{"compound": "wurtzite AlN", "space_group": "P63mc", "system": "W on Al's site, charge 0, spin 3/2, about Cs symmetry, nucleus: Al with 4 N at 1.88 to 1.90 Å, 3.2 Å from the atom with the most spin", "method": "DD-PBE0 on HSE06 geometries", "remark": "the ground state is unsure; the isotropic part lacks core polarization", "isotropic ²⁷Al hyperfine coupling a [MHz]": 7.00, "axial ²⁷Al hyperfine coupling b (A∥ = a + 2b) [MHz]": 0.45}